DFT results

Q: What does HSE06 on r²SCAN geometries give for a Ga atom (bonded to 4 O; 3.22 Å from the defect) at interstitial H (charge -1; as H on metal; nearest metals Ga at 1.7 Å, In at 2.0 Å, Ga at 3.1 Å, Ga at 3.2 Å and Ga at 3.2 Å) in amorphous In-Ga mixed oxide with a molar In-to-Ga ratio of 1:5 (remark: such values missed their lab check; a learned potential made the glass; usually not the lowest form at this charge; includes a lasting rearrangement of the glass)?
A: The NQCC C_Q for Ga-71 is 15.2 MHz.